Computed values

| formula | method | remark | result |
|---|---|---|---|
| TaPd3/InAs(001) contact | r2SCAN with HSE06 band edges | this method failed its lab check | Ec − EF at the interface -0.29 eV; EF − Ev at the interface 0.54 eV |
| trigonal Pr2O2Se(0001) with a β-W(111) overlayer | r2SCAN+rVV10 | this method failed a lab check: work of separation | work of interfacial separation 3.07 J/m^2 |